DFT results

crystal; space group; case; measured; method; calculated energy gap [eV]
Ca2MoO5; C2; at 6 GPa; -; LDA+U; 3.17
Ba6Bi2SbBr3; C2/m; -; -; DD-RSH-CAM; 1.73
open-framework Si (Si24); Cmcm; -1% biaxial strain in the (010) plane; unstrained Si (open-framework Si24, Cmcm): band gap 1.3 eV (quasidirect); LDA; 0.36
LiGaS2; I-42d; -; LiGaS2 (Pna21): band gap 4.15 eV; B3LYP; 4.51